Calculated properties

- substitutional I at the Ir site 4.4 Å below the Al/Ir-terminated IrAl(110) surface: rev-vdW-DF2 height of I above the clean surface's top atoms -4.17 Å, displacement of I from the lattice site 0.26 Å, distance from I to the nearest Al 2.78 Å, distance from I to the nearest Ir 2.86 Å, Bader charge of I -0.48 e, largest displacement of a host atom 0.36 Å
- bare amorphous InGaZnO4, N atom (in C6H16NSi; bonded to 2 C and Si, and to Ga of the surface) of reacted SiH3(NiPr2) (split into C6H16NSi (on Ga and O) and H (on Zn)), coverage 0.86 per nm²: r²SCAN on r²SCAN+rVV10 geometries (remark: one small patch, and a learned potential made the glass; other products may be lower) Bader charge of N (ground state) -1.41 e, Bader charge of N (with the core hole, counting its charge) -1.28 e, adsorbate's gain of Bader electrons with the core hole (which overstates the charge transfer) 0.26